Q: What does LC-ωPBE give for Si (space group Ia-3) (-3% uniaxial strain along [110])?
A: The E(ε) − E(0) is 10.84 meV per atom and the σ (uniaxial, tension positive) is -6.678 GPa.

Q: What does SCAN+rVV10 give for Al2IrMg4Pt (space group P-6m2, #187) (+2% biaxial strain in the (0001) plane, other dimensions held) (remark: doubtful)?
A: The E(ε) − E(0) is 12.41 meV per atom.

Task: estimate the DFT (PBEsol) result for AuCuSn8 (space group C222, #21) (+1.6% biaxial strain in the (010) plane, other dimensions held).
Answer: E(ε) − E(0) 4.538 meV per atom and average in-plane stress (tensile positive) 2.106 GPa

Task: estimate the MACE-MPA-0 (machine-learned potential) result for Al5As5B2P2 (space group R3m, #160) (+3% biaxial strain in the (0001) plane, other dimensions held).
Answer: E(ε) − E(0) 20.90 meV per atom and average in-plane stress (tensile positive) 5.366 GPa

Task: estimate the PET-MAD-S 1.6 (machine-learned potential) result for MgTe (magnesium telluride) (space group F-43m, #216) (+1% biaxial strain in the (110) plane, other dimensions held).
Answer: E(ε) − E(0) 1.696 meV per atom and average in-plane stress (tensile positive) 0.774 GPa

Q: What does PET-OMAD-S+D3(BJ) (machine-learned potential) give for AlAsIn4P4 (space group R3m, #160) (-2% biaxial strain in the (11-20) plane)?
A: The E(ε) − E(0) is 7.653 meV per atom and the average in-plane stress (tensile positive) is -2.562 GPa.

Q: What does PET-MAD-S 1.6 (machine-learned potential) give for MgSc4Al5 (space group P4/mmm) (-1.5% biaxial strain in the (001) plane)?
A: The E(ε) − E(0) is 1.302 meV per atom and the average in-plane stress (tensile positive) is -0.687 GPa.

Task: estimate the SOGGA11 result for ordered HgSe0.8Te0.2 (space group R3m, #160) (+3% biaxial strain in the (0001) plane, other dimensions held).
Answer: E(ε) − E(0) 12.12 meV per atom and average in-plane stress (tensile positive) 1.925 GPa

Task: estimate the DFT (r2SCAN) result for Ba6MoO12W (space group R-3, #148) (+2% biaxial strain in the (10-10) plane, other dimensions held) (remark: doubtful: two programs disagree under PBEsol).
Answer: E(ε) − E(0) 7.741 meV per atom

Q: What does MACE-MPA-0 (machine-learned potential) give for Ir2Ni (space group P-3m1) (-1.5% biaxial strain in the (11-20) plane)?
A: The E(ε) − E(0) is 11.37 meV per atom and the average in-plane stress (tensile positive) is -9.219 GPa.

Task: estimate the DFT (PBEsol) result for Au3In2Pd3 (space group Pmmm, #47) (-0.5% uniaxial strain along [001]).
Answer: E(ε) − E(0) 0.099 meV per atom and σ (uniaxial, tension positive) -0.337 GPa

Q: What does rigid-ion Morse (force field) give for GeMg2O6Si (space group Cc, #9) (-2.4% uniaxial strain along [001]) (remark: doubtful: this method may have relaxed the cell to another structure than the given one)?
A: The E(ε) − E(0) is 2.089 meV per atom and the σ (uniaxial, tension positive) is -1.271 GPa.

Q: What does HISS give for CaGe2Rh3 (space group P6/mmm, #191) (-1% uniaxial strain along [0001])?
A: The E(ε) − E(0) is 1.057 meV per atom and the σ (uniaxial, tension positive) is -2.187 GPa.

Q: What does DFT (PBEsol) give for BeCd7S6Se2 (space group P3m1, #156) (+2% biaxial strain in the (11-20) plane, other dimensions held) (remark: doubtful: two programs disagree under PBEsol)?
A: The E(ε) − E(0) is 7.572 meV per atom.

Q: What does r²SCAN+D3(BJ) give for ordered GaSe0.625S0.375 (space group P3m1, #156) (+2% biaxial strain in the (0001) plane)?
A: The E(ε) − E(0) is 7.258 meV per atom and the average in-plane stress (tensile positive) is 2.430 GPa.

Task: estimate the vdW-DF-cx result for In3S4 (space group Cmmm, #65) (-3% uniaxial strain along [010]) (remark: doubtful).
Answer: E(ε) − E(0) 7.172 meV per atom